{"compound": "NbCo3P2", "space_group": "Amm2", "method": "GGA-PBEsol", "density [g/cm³]": 7.98, "density of states at the Fermi level [per eV per atom]": 0.84}